Simulation summary

The band of the symmetric C-H stretch of CH3 bonded to Si (2 modes per cell) at the reacting site after the step O-H* + SiMe3(NC4H8) → O-SiMe2(NC4H8)* + CH4 on α-cristobalite SiO2(101) with a single-silanol density of 4.9 nm⁻² (slab model with a cell area of 1.6 nm²) was studied in r²SCAN+rVV10 (remark: such values missed their lab check in r2SCAN+rVV10; the product may have lower forms), where its intensity-weighted harmonic frequency ΣI_iω_i/ΣI_i equals 3016 cm⁻¹, its anharmonicity-corrected wavenumber (Morse model) equals 2890 cm⁻¹ and its harmonic wavenumber ν̃ of the deuterated analogue (D instead of H) equals 2167 cm⁻¹.